Calculated properties

Q: What does r2SCAN+rVV10 give for a bilayer of GaSe-type Ga2SSe (S-Ga-Ga-Se from the bottom) in AbbA BaaB stacking (sites lettered from the bottom, anions in capitals)?
A: The van der Waals gap (distance between facing atomic planes) is 3.274 angstrom, the interlayer shear mode (SM) frequency for rigid layers is 13.8 1/cm and the interlayer breathing mode frequency in the rigid-layer approximation is 27.4 1/cm.

Task: estimate the r2SCAN+rVV10 result for AP-bilayer AlSe of the GaSe type in AbbA BaaB stacking (stacking listed bottom to top, anions in uppercase).
Answer: van der Waals gap (distance between facing atomic planes) 3.388 angstrom, interlayer shear mode (SM) frequency for rigid layers 14.1 1/cm and interlayer breathing mode frequency in the rigid-layer approximation 29.4 1/cm

Q: What does optB86b-vdW give for the MoSi2N4/MoSi2N4 bilayer at 0° twist in AbBcBbA BcCaCcB registry (compressed along the stacking direction at 8 GPa, stacking written bottom first, anions in caps) (remark: not checked against measurements)?
A: The van der Waals gap (distance between facing atomic planes) is 2.573 angstrom, the electrostatic potential of the top vacuum region relative to the bottom one is 359.3 mV, the interlayer shear mode (SM) frequency for rigid layers is 31.8 1/cm, the interlayer breathing mode frequency in the rigid-layer approximation is 62.7 1/cm and the interlayer electrostatic potential difference (top minus bottom, averaged over each layer's atoms) is 350.9 mV.

Task: estimate the optB86b-vdW result for SnSSe on GaSe with the Se plane at the interface (Se-Sn-S upward), AbbA BaC stacking (atomic planes listed from the bottom, A/B/C for anions, layers strained to share one in-plane unit cell) (remark: not checked against measurements; sensitive to the choice of valence shells).
Answer: van der Waals gap (distance between facing atomic planes) 3.160 angstrom

Task: estimate the rev-vdW-DF2 result for a heterobilayer of PtSSe over SnS2, stacked AbC AcB, with atomic planes S, Pt, Se from the bottom up in the upper layer (atomic planes listed from the bottom, A/B/C for anions, layers strained to share one in-plane unit cell) (remark: not checked against measurements; sensitive to the choice of valence shells).
Answer: van der Waals gap (distance between facing atomic planes) 2.902 angstrom

Task: estimate the LDA result for antiparallel bilayer CdCl2 with AbC AcB stacking (stacking listed bottom to top, anions in uppercase) (remark: not checked against measurements).
Answer: van der Waals gap (distance between facing atomic planes) 2.842 angstrom, electrostatic potential of the top vacuum region relative to the bottom one -8.5 mV, interlayer shear mode (SM) frequency for rigid layers 16.7 1/cm, interlayer breathing mode frequency in the rigid-layer approximation 32.2 1/cm and interlayer electrostatic potential difference (top minus bottom, averaged over each layer's atoms) -7.5 mV

Task: estimate the r2SCAN+rVV10 result for AbA BcB-stacked Janus bilayer WSSe (S-W-Se/Se-W-S) (compressed along the stacking direction at 4 GPa, stacking written bottom first, anions in caps) (remark: not checked against measurements).
Answer: van der Waals gap (distance between facing atomic planes) 2.969 angstrom, electrostatic potential of the top vacuum region relative to the bottom one -76.2 mV, interlayer shear mode (SM) frequency for rigid layers 22.9 1/cm, interlayer breathing mode frequency in the rigid-layer approximation 42.0 1/cm, energy separation of the two uppermost valence bands at the K point 100 meV and interlayer electrostatic potential difference (top minus bottom, averaged over each layer's atoms) -73.3 mV

Task: estimate the LDA result for a bilayer of H-MoSeTe (Se-Mo-Te from the bottom) in AbA BcB stacking (sites lettered from the bottom, anions in capitals) (remark: not checked against measurements).
Answer: van der Waals gap (distance between facing atomic planes) 3.130 angstrom, electrostatic potential of the top vacuum region relative to the bottom one 1171.3 mV, interlayer shear mode (SM) frequency for rigid layers 20.4 1/cm and interlayer breathing mode frequency in the rigid-layer approximation 28.7 1/cm

Task: estimate the LDA result for a heterobilayer of PtSSe over PtSe2, stacked AbC AcB, with atomic planes Se, Pt, S from the bottom up in the upper layer (atomic planes listed from the bottom, A/B/C for anions, layers strained to share one in-plane unit cell) (remark: not checked against measurements).
Answer: van der Waals gap (distance between facing atomic planes) 2.714 angstrom, electrostatic potential of the top vacuum region relative to the bottom one -540.9 mV, interlayer shear mode (SM) frequency for rigid layers 20.5 1/cm and interlayer breathing mode frequency in the rigid-layer approximation 30.8 1/cm

Task: estimate the optB86b-vdW result for the parallel AbC AbbA stacking of a GaSe-prototype AlSe layer on a HfSe2 layer (atomic planes listed from the bottom, A/B/C for anions, layers strained to share one in-plane unit cell) (remark: not checked against measurements; sensitive to the choice of valence shells).
Answer: van der Waals gap (distance between facing atomic planes) 3.121 angstrom

Task: estimate the rev-vdW-DF2 result for AbA BcB-stacked Janus bilayer MoSSe (Se-Mo-S/S-Mo-Se) (compressed along the stacking direction at 1 GPa, stacking written bottom first, anions in caps) (remark: not checked against measurements; sensitive to the choice of valence shells).
Answer: van der Waals gap (distance between facing atomic planes) 2.867 angstrom

Task: estimate the rev-vdW-DF2 result for AbBcA BaCcB-stacked bilayer In2S3 (α-In2Se3 structure) with the tetrahedral sides facing outward (compressed along the stacking direction at 4 GPa, stacking written bottom first, anions in caps) (remark: not checked against measurements; a layer's own planes slip at some shifts, so it may keep its form only by symmetry).
Answer: van der Waals gap (distance between facing atomic planes) 2.462 angstrom, electrostatic potential of the top vacuum region relative to the bottom one 26.3 mV, interlayer shear mode (SM) frequency for rigid layers 26.3 1/cm, interlayer breathing mode frequency in the rigid-layer approximation 44.7 1/cm and interlayer electrostatic potential difference (top minus bottom, averaged over each layer's atoms) 25.4 mV

Q: What does r2SCAN+rVV10 give for a bilayer of GaSe-type In2SSe (S-In-In-Se from the bottom) in AbbA CbbC stacking (sites lettered from the bottom, anions in capitals)?
A: The van der Waals gap (distance between facing atomic planes) is 3.052 angstrom, the interlayer shear mode (SM) frequency for rigid layers is 13.8 1/cm and the interlayer breathing mode frequency in the rigid-layer approximation is 23.2 1/cm.

Task: estimate the LDA result for a bilayer of α-In2Se3-type Ga2Te3 (fourfold side down) on α-In2Se3-type Ga2Te3 (fourfold side up) in AcBbA CbBaC stacking (stacking listed bottom to top, anions in uppercase) (remark: not checked against measurements; rough, as the gap is nearly or fully closed; a layer's own planes slip at some shifts, so it may keep its form only by symmetry).
Answer: van der Waals gap (distance between facing atomic planes) 3.183 angstrom, interlayer shear mode (SM) frequency for rigid layers 14.0 1/cm and interlayer breathing mode frequency in the rigid-layer approximation 19.4 1/cm

Q: What does LDA give for AP-bilayer InS of the GaSe type in AbbA BaaB stacking (stacking listed bottom to top, anions in uppercase) (remark: not checked against measurements)?
A: The van der Waals gap (distance between facing atomic planes) is 2.858 angstrom, the interlayer shear mode (SM) frequency for rigid layers is 15.1 1/cm and the interlayer breathing mode frequency in the rigid-layer approximation is 29.2 1/cm.

Q: What does LDA give for a bilayer of WSiGeN4 (N-Si-N-W-N-Ge-N from the bottom) on MoSi2N4 in AbBcBbA BaAcAaB stacking (atomic planes listed from the bottom, A/B/C for anions, layers strained to share one in-plane unit cell) (remark: not checked against measurements)?
A: The van der Waals gap (distance between facing atomic planes) is 2.829 angstrom, the electrostatic potential of the top vacuum region relative to the bottom one is -543.2 mV, the interlayer shear mode (SM) frequency for rigid layers is 24.0 1/cm and the interlayer breathing mode frequency in the rigid-layer approximation is 29.0 1/cm.

Task: estimate the optB86b-vdW result for a bilayer of GaSe-type GaInS2 (S-In-Ga-S from the bottom) on GaSe in AbbA BaaB stacking (sites lettered from the bottom, anions in capitals, strained to a common lattice) (remark: not checked against measurements; sensitive to the choice of valence shells).
Answer: van der Waals gap (distance between facing atomic planes) 3.137 angstrom

Task: estimate the r2SCAN+rVV10 result for a bilayer of PtSSe (S-Pt-Se from the bottom) on PtSSe (Se-Pt-S from the bottom) in AcB CaB stacking (stacking listed bottom to top, anions in uppercase) (remark: not checked against measurements).
Answer: van der Waals gap (distance between facing atomic planes) 2.822 angstrom, electrostatic potential of the top vacuum region relative to the bottom one -96.5 mV, interlayer shear mode (SM) frequency for rigid layers 18.6 1/cm, interlayer breathing mode frequency in the rigid-layer approximation 28.4 1/cm, interlayer electrostatic potential difference (top minus bottom, averaged over each layer's atoms) -88.2 mV and net number of electrons transferred per unit area from the lower layer to the upper layer 3.51 ×10¹² cm⁻²

Task: estimate the LDA result for a bilayer of GaSe-type GaInSe2 (Se-Ga-In-Se from the bottom) in AbbA BaaB stacking (stacking listed bottom to top, anions in uppercase) (remark: not checked against measurements).
Answer: van der Waals gap (distance between facing atomic planes) 3.028 angstrom, electrostatic potential of the top vacuum region relative to the bottom one -451.4 mV, interlayer shear mode (SM) frequency for rigid layers 12.8 1/cm and interlayer breathing mode frequency in the rigid-layer approximation 25.9 1/cm

Task: estimate the rev-vdW-DF2 result for a heterobilayer of SnSSe over SnSe2, stacked AbC AcB, with atomic planes S, Sn, Se from the bottom up in the upper layer (atomic planes listed from the bottom, A/B/C for anions, layers strained to share one in-plane unit cell) (remark: not checked against measurements; sensitive to the choice of valence shells).
Answer: van der Waals gap (distance between facing atomic planes) 2.916 angstrom

Q: What does rev-vdW-DF2 give for a bilayer of boron phosphide on MoSSe (Se-Mo-S from the bottom) in AbA Bc stacking (atomic planes listed from the bottom, A/B/C for anions, layers strained to share one in-plane unit cell) (remark: not checked against measurements; sensitive to the choice of valence shells)?
A: The van der Waals gap (distance between facing atomic planes) is 3.262 angstrom.

Q: What does optB86b-vdW give for a bilayer of GaSe-type GaInTe2 (Te-Ga-In-Te from the bottom) in AbbA BaaB stacking (stacking listed bottom to top, anions in uppercase) (remark: not checked against measurements; sensitive to the choice of valence shells)?
A: The van der Waals gap (distance between facing atomic planes) is 3.358 angstrom.